{"compound": "D022 VPd3", "space_group": "I4/mmm", "system": "-1% biaxial strain in the (001) plane", "method": "MEAM (force field)", "remark": "without LO-TO splitting", "maximum zone-center phonon frequency (no LO-TO splitting) [cm-1]": 268}